Q: What does transition-state theory on HSE06-D3(BJ)//r²SCAN+rVV10 give for the reaction [C2H5O]* + Hf(NEtMe)4 → NEtMe* + [C2H5O]Hf(NEtMe)3 (Hf(NEtMe)4 = tetrakis(ethylmethylamido)hafnium) at a full inhibitor layer of ethanol (bound by EtOH + OH* → C2H5O* + H2O; 5.9 per nm²), less one molecule per cell, on amorphous HfO2 with 6.7 OH per nm² (1.19 nm² cell, gas at 10 Pa) (remark: not checked against measurements; from a constrained structure, not a true saddle; one patch of a glass that a learned potential made; with estimated vibrations)?
A: The log10 of the reverse rate constant in s⁻¹ (250 °C) is -3.7 and the log10 of the reaction probability per collision (250 °C) is -20.3.